Calculated properties

gaseous MoCl3(NCMe)⁻, triplet, rearranged, anion of: (acetonitrile)trichloromolybdenum; B2GP-PLYP-D3(BJ)//ωB97X-D3(BJ) (remark: the singlet is spin-contaminated, so the true gap may differ much); ΔE(triplet → singlet) excluding zero-point energy 0.23 eV
gaseous CoCp(CO)(OH2), name: aqua(carbonyl)(cyclopentadienyl)cobalt; PBE0-D3(BJ)//ωB97X-D3(BJ) (remark: the singlet is spin-contaminated, so the true gap may differ much; a ground state's spin is unsure); ΔE(triplet → singlet) excluding zero-point energy 0.37 eV